First-principles data

The Ir interstitial in cubic gallium(III) arsenide (charge +2, spin 1/2, about Cs symmetry, nucleus: Ga with 4 As at 2.46 to 2.47 Å, 4.14 Å from the atom with the most spin) was studied in HSE06 hybrid DFT (remark: rough, as it's sensitive to the k-mesh; the isotropic part lacks core polarization), where its ⁶⁹Ga A-tensor eigenvalue of least magnitude equals 81.1 MHz, its intermediate-magnitude principal value of the ⁶⁹Ga hyperfine tensor equals 81.2 MHz and its ⁶⁹Ga A-tensor eigenvalue of largest magnitude equals 99.8 MHz.

Within ωB97X-D3(BJ), the gas-phase ligand exchange MoO₂Br₂ + CH₃C(O)OH → MoO₂(CH₃C(O)O)Br + HBr is found to have an entropy of reaction at 298 K and 1 bar of -24.0 J/(mol K) and a change in zero-point energy on reaction of -13.0 kJ mol⁻¹.

Co on Ge's site in diamond-cubic Ge (Fd-3m) (at the measured lattice, charge -1, spin 1, about C3v symmetry, nucleus: Ge with 4 Ge at 2.44 to 2.45 Å, 6.18 Å from the atom with the most spin, mean of 6 alike) was studied in r2SCAN on HSE06 geometries (remark: sensitive to the k-mesh), where its spin density integrated over the atom's Voronoi cell equals 0.014 electrons.

Within DFT (PBEsol), the band of the O-H stretch of weakly hydrogen-bonded OH bonded to two La (one mode per cell) at the reacting site before the step O-H* + MoO2Cl2 → O-MoO2Cl* + HCl on hydroxylated hexagonal La₂O₃(0001) surface with 10.0 OH/nm² (cell covering 1.2 square nanometres) (remark: such values missed their lab check in r2SCAN+rVV10; one of several forms of this termination) is found to have a harmonic normal-mode frequency of 3680 1/cm.

The complex formed by the Li interstitial and a B-for-Si substitution in quartz (silicon dioxide) (No. 154) (charge +1, spin 1/2, about C1 symmetry, nucleus: O with 1 Si at 1.67 Å and 1 Li at 1.90 Å, with the most spin) was studied in PBEsol on HSE06 geometries, where its ¹⁷O Fermi contact term equals -22.8 MHz, its A_dip(¹⁷O) (A∥ = A_iso + 2A_dip) equals -105 MHz, its e²qQ/h for ¹⁷O equals -11.5 MHz and its spin density integrated over the atom's Voronoi cell equals 0.713 electrons.

dmap adsorbed on Ni-terminated δ-Ni2Si(100) (axes b < a < c) precovered with 15.3 Si per nm² (1.05 nm² cell, dmap: 1-dimethylamino-2-propoxide) was studied in optB88-vdW//rev-vdW-DF2 (remark: the same calculation in rev-vdW-DF2 missed its lab check on clean surfaces), where its formation energy referenced to gas-phase CH₄, H₂O, NH₃ and H₂ equals 2.39 eV and its adsorption energy relative to that on the clean surface (positive = destabilized) equals -0.07 eV.

interstitial O near the amorphous Al₂O₃/β-Ga₂O₃(2̄01) interface (4.2 Å into the β-Ga2O3 from interface 1, bonded to 2 O at charge +2, bonded to 3 Ga at charge -2) was studied in HSE06 hybrid DFT (remark: one site in one model; a metastable level; not converged with the cell's size; this method missed its lab check; includes rebonding), where its vertical level above valence band of β-Ga2O3 (charge -1 to -2) equals 5.12 eV, its Franck-Condon relaxation energy in charge state -2 after the vertical transition from -1 equals 2.36 eV, its vertical level above valence band of β-Ga2O3 (charge -2 to -1) equals 0.98 eV, its Franck-Condon relaxation energy in charge state -1 after the vertical transition from -2 equals 1.78 eV and its mass-weighted displacement ΔQ between charge states -1 and -2 equals 4.8 amu^½ Å.

zinc at the symmetric [11̄0] tilt boundary Σ3 (112) of fcc rhodium (solute coverage of 1.41 nm⁻²) was studied in DFT (PBEsol) (remark: the same calculation in r2SCAN missed its lab check), where its segregation energy at the most stable site, relative to the most stable site in bulk Rh (negative = bound) equals -0.14 eV.